Zr2IrNi3Si4 in P-4m2, Hf substituting for Zr, 1 in 8 by r2SCAN meta-GGA → average DOS within approximately ±0.4 eV of the Fermi level 0.382 states/eV per atom
HfRh2Zn in Fm-3m, Pt substituting for Rh, 1 in 16 by HSE06 hybrid DFT → average DOS within approximately ±0.4 eV of the Fermi level 0.245 states/eV per atom
Hf2TiV2S10 in No. 164, neutral Vac_{S} center (site 2 of 5), 45-atom host supercell, chemical potentials taken from the elemental phases by vdW-DF-C09 (remark: doubtful: it includes the strain energy of another functional's geometry) → defect formation enthalpy ΔHf 2.52 eV
ZrMoO5 in No. 15, Cl_{O} center (site 2 of 3), 1 out of 20 by DFT-LDA → net spin magnetic moment per cell 1 Bohr magnetons, maximum site-projected spin moment 0.335 Bohr magnetons
Cr2ZnC in No. 194, neutral V_{Zn} center, 32-atom host supercell, chemical potentials taken from the elemental phases by DFT (PBEsol) (remark: doubtful) → defect formation enthalpy ΔHf 2.47 eV
AlB2 (aluminium diboride) in No. 191, Ag_{Al} center, 1 out of 24 by DFT (PBEsol) (remark: doubtful) → substitution energy 1.94 eV
Au (gold) in No. 229, Ca_{Au} center, 1 out of 32 by DFT (PBEsol) → substitution energy -1.85 eV
Zn3Se2Te in Imm2, As substituting for Se, 1 in 10 by HSE06 hybrid DFT → computed largest energy gap near the Fermi level 1.987 eV, computed highest occupied to lowest unoccupied eigenvalue gap 0.000 eV
L12 PdCu3 in Pm-3m, Ta substituting for Pd, 1 in 8 by r²SCAN+rVV10 → average DOS within approximately ±0.4 eV of the Fermi level 0.391 states/eV per atom
ilmenite-type zinc metasilicate in No. 148, Fe_{Zn} center, 1 out of 8 by DFT (PBEsol) → net spin magnetic moment per cell 4 Bohr magnetons, maximum site-projected spin moment 3.382 Bohr magnetons
Ba2ThAg2Se5 in No. 12 by DFT (PBEsol) → volume 27.7 Å3/atom
Fe2Co5Ni2Si in P4/mmm by DFT (PBEsol) → average DOS within approximately ±0.2 eV of the Fermi level 1.092 states/eV per atom, spin polarisation of the electronic states near the Fermi level -55.18 %, maximum site-projected spin moment 2.448 Bohr magnetons
YB4 (yttrium tetraboride) in No. 127, Sc_{Y} center, 1 out of 8 by optB88-vdW → average DOS within approximately ±0.4 eV of the Fermi level 0.120 states/eV per atom
Zr4FeCu3 in P4/mmm by DFT (PBEsol) → single-crystal elastic constant C13 122.5 GPa, single-crystal elastic constant C33 165.9 GPa, single-crystal elastic constant C44 36.58 GPa, maximum site-projected spin moment 0.860 Bohr magnetons, isotropic Poisson ratio (VRH) 0.394, polycrystalline P-wave velocity 4.789 km s⁻¹
Pd2Se3 in No. 63, isolated sheet, 1L by PBEsol+DMFT → largest local d moment surviving at long times in the paramagnet 0.000 Bohr magnetons, largest instantaneous d-shell moment m_inst 0.809 Bohr magnetons
Cu3PS4 (copper(I) tetrathiophosphate) in No. 121, Si_{P} center, 1 out of 4 by r2SCAN meta-GGA → length of lattice vector a 5.184 angstrom, c 10.24 angstrom, average nearest-neighbor distance at the 4-coordinate dopant site 2.137 angstrom, volumetric strain based on volume per atom 0.420 %